Computed values

* Ru(dmbd)(CO)3 adsorbed on Ru(10-15) precovered with 5.9 CO per nm², 1.69 nm² cell, dmbd: 2,3-dimethylbutadiene: rev-vdW-DF2 shortest bond from adsorbate Ru to surface Ru 2.68 Å, shortest bond from adsorbate C to surface Ru 2.03 Å, shortest bond from adsorbate O to surface Ru 2.22 Å, longest C-C bond length within the adsorbate 1.51 Å, longest Ru-C bond length within the adsorbate 2.23 Å, longest C-O bond length within the adsorbate 1.23 Å